r2SCAN run on Lu7Ni2Te2 [#44] finished: calculated Eg = 0.00 eV
r2SCAN run on B4CeIr4 [#86] finished: volume per atom = 13.0 Å3/atom
HSE06 run on wurtzite MnO [P63mc] finished: calculated smallest valence-to-conduction band separation at the same k-point = 2.01 eV, ρ_calc = 4.46 g/cm³ [observed: MnO (rocksalt, Fm-3m): density = 5.45 g/cm³]
r2SCAN run on B2O6SiTl2 [#166] finished: ρ_calc = 6.21 g/cm³, E_compound − E_competing phases = 130 meV per atom, atomisation energy per atom = 5.62 eV/atom
HSE06 run on K2SiAs2 [Ibam] finished: calculated Eg = 1.70 eV
r2SCAN run on AgAlMg [#63] finished: volume per atom = 18.0 Å3/atom
G0W0@r2SCAN run on Ba2H6Os [#225] finished: calculated difference between the direct and fundamental G0W0 band gaps without excitonic effects = 0.27 eV
r2SCAN run on LaN5SiTh2 [#140] finished: calculated Eg = 1.94 eV